Simulation summary

Task: estimate the DFT-PBEsol result for Ti4C3N [Pm-3m] (-1.5% uniaxial strain along [001]).
Answer: lowest optical phonon at the zone centre (negative if imaginary) 290.8 cm⁻¹

Q: What does SevenNet-0 (machine-learned potential) give for Ba2ZnB6O12 [R-3]?
A: The lowest optical phonon at the zone centre (negative if imaginary) is 85.18 cm⁻¹.

Task: estimate the DFT-PBE result for SrMnO3 [P63/mmc].
Answer: lowest optical phonon at the zone centre (negative if imaginary) -71.70 cm⁻¹

Task: estimate the DFT-PBE result for an ultrathin sheet of SnNBr.
Answer: lowest optical phonon at the zone centre (negative if imaginary) 51.46 cm⁻¹